Q: What does DFT-r2SCAN give for near-interface V_O, monoclinic HfO2(001) on amorphous SiO2 (0.6 Å deep in the a-SiO2 layer measured from interface 1, bonded to 1 Hf and 1 Si) (remark: one site in one model; one charge is only metastable; the same calculation in HSE06 missed its lab check)?
A: The (0/-1) charge transition level above the VBM of monoclinic HfO2 is 4.74 eV and the (-1/-2) charge transition level above the VBM of monoclinic HfO2 is 5.08 eV.

Q: What does transition-state theory on HSE06-D3(BJ)//r²SCAN+rVV10 give for the reaction GeH3SiH3(g) + H* → SiH3* + GeH4(g) (exchange with a surface group; the molecule's Si atom gives one of its own H atoms to the leaving group, and takes the surface's) at a surface Si atom on hydrogen-passivated silicon (110) surface (in-plane supercell area of 1.25 nm²) (remark: not checked against measurements)?
A: The base-10 log of the elementary-step rate constant, in s⁻¹, from the adsorbed initial state at 800 °C is 3.5 and the base-10 log of the elementary-step rate constant, in s⁻¹, from the adsorbed initial state at 1000 °C is 4.9.

Q: What does r²SCAN+rVV10 give for iPrOH adsorbed on hydroxylated anatase TiO2(001), with 4.7 terminal OH per nm² (coverage 0.78 per nm², intact) (remark: the real surface's reconstruction is left out)?
A: The shortest interfacial O-Ti bond, adsorbate O to substrate Ti is 2.16 Å and the largest Δr(C–O) upon adsorption is 0.038 Å.

Task: estimate the DFT-HSE06 result for V_O in an o-phase Hf0.5Zr0.5O2 MIM capacitor (TiN(111) electrodes, 5.6 added O per nm²) (6.3 Å from the surface atomic plane of the electrode at interface 1, on an orthorhombic Hf0.5Zr0.5O2 site coordinated to 2 Hf and 2 Zr, areal concentration 6.3×10¹³ cm⁻²) (remark: one site in one model; another charge is nearly as low; includes a false magnetism of the electrode).
Answer: defect charge state in electronic equilibrium with the electrode -2 e, Bader electrons gained by the electrode from the defect -0.91 and shortest interatomic distance across the vacancy (Zr–Hf) 3.34 Å